Calculations on the reaction cyclo[C(C(CH)(CH3))CCHC(CH3)(O)CHCH]* → cyclo[C(C(C)(CH3))CCHC(CH3)(O)CHCH]* + H* on Ru(10-11) with optB88-vdW//rev-vdW-DF2 (remark: not checked against measurements) yield a reaction energy at infinite separation of the adsorbed species of -0.12 eV.
With rev-vdW-DF2, we obtain for the surface reaction COOH_ads → CO_ads + OH_ads over Mo(110) (remark: not checked against measurements) a reaction energy at infinite separation of the adsorbed species of -1.19 eV.
Calculations on HCOOH* dissociation to HCOO* + H* at the (111) surface of rhodium with rev-vdW-DF2 (remark: not checked against measurements) yield a reaction energy at infinite separation of the adsorbed species of -0.62 eV.
Calculations on the reaction MoOCl4 → MoOCl3* + Cl* on dried a-SiO2 with strained, exposed Si sites and 1.4 free OH/nm² (1.45 nm² cell) with rev-vdW-DF2//r2SCAN+rVV10 (remark: not checked against measurements; one patch of a glass that a learned potential made; the slab has a lower form) yield an energy of the adsorbed products relative to the separated reactants of -2.61 eV.
With rev-vdW-DF2//r2SCAN+rVV10, we obtain for the reaction Ru(EtCp)2 → Ru(EtCp)* + EtCp* (Ru(EtCp)2 = bis(ethylcyclopentadienyl)ruthenium) at a full inhibitor layer of trichloro(propyl)silane (bound by Si(nPr)Cl3 → SiC3H7Cl2* + Cl*; 2.0 per nm²), less one molecule per cell, on bare Cu(111) (1.48 nm² cell) (remark: not checked against measurements; the inhibitors move aside, over an unknown barrier) an energy of the adsorbed products relative to the separated reactants of -0.18 eV.
Calculations on the reaction SiH3* → SiH2* + H* (decomposition of an adsorbed fragment; the group's H moves to a surface Ge atom that is bonded to its site, and its Si atom bonds to a surface Ge atom that is bonded to its site) at neighbouring atoms of two dimers in one row (Ge-SiH3 and Ge-H) on otherwise clean Ge(001)-2×1 (2.56 nm² cell) with HSE06-D3(BJ)//r2SCAN+rVV10 (remark: not checked against measurements; a state with two lone dangling bonds may have a lower, spin-polarized form) yield an energy change of the reaction of 0.09 eV.
Calculations on the elementary step cyclo[CH2CH2CH2CH2CH2CH]* → cyclo[CH2CH2CH2CH2CHCH]* + H* on the W(110) surface with rev-vdW-DF2 (remark: not checked against measurements) yield a reaction energy at infinite separation of the adsorbed species of -0.86 eV.